{"formula": "formation of CH3N(CH3)SiH2SiHF2 from SiH3N(CH3)2 and SiF2 via gas-phase insertion", "xc": "ωB97X-D3(BJ)", "Si–H distance in the product (broken bond) [Å]": 3.33, "Mayer bond order of the broken Si-H bond in the product": 0.00, "Si-Si distance (new bond in the product) [Å]": 2.34, "Si-Si Mayer bond order (new bond in the product)": 0.91, "newly formed Si–H bond distance in the product [Å]": 1.48, "BO_Mayer(Si–H) of the new bond in the product": 0.93}
{"formula": "second transition state in the aqueous cleavage of the Si-H bond of SiH(SiH3)2-H (a cluster model of silicon) by water (helped by F⁻)", "case": "3 further explicit waters, etchant at 1 mol/L, associative path; at this point: Si-H breaks and 2 H transfers", "xc": "B3LYP-D4/C-PCM", "Si-H bond distance (bond to the leaving group) [Å]": 1.920, "abs(ν_imag) [1/cm]": 1212}
{"formula": "gaseous SiH3(iBu)", "xc": "PBE0-D3(BJ)", "r(Si-H) between the central atom and the ligand [Å]": 1.487, "r(Si-C) between the central atom and the ligand [Å]": 1.878, "IAO atomic charge at the Si centre [e]": 0.62, "Bader partial charge on the Si centre [e]": 2.71}
{"formula": "first intermediate in the aqueous cleavage of the Si-H bond of SiH(SiH3)2-H (a cluster model of silicon) by OH⁻", "case": "4 further explicit waters, etchant at 1 mol/L, associative path; at this point: adduct", "xc": "B3LYP-D4/C-PCM", "Si-H bond distance (bond to the leaving group) [Å]": 1.593, "new-bond length d(Si–O) [Å]": 1.915, "∠(new ligand–central atom–leaving group) [degrees]": 177}